triclinic C12H14Cl8N2Sb2 (P-1, triclinic); r2SCAN+rVV10; average Bader charge of N: -1.34 e; average Bader charge of H: 0.12 e; average Bader charge of Sb: 1.68 e; average Bader charge of C: 0.23 e; average Bader charge of Cl: -0.63 e
monoclinic Ge2SbS3 (P21/m, monoclinic); hybrid DFT (HSE06); computed bandgap energy: 0.00 eV